Simulation summary

At the PBE level, Al5In3N4P4 [Cm] shows an alloy formation enthalpy from the Pmc21 parent compounds In₂NP and Al₂NP of 79.37 meV per atom.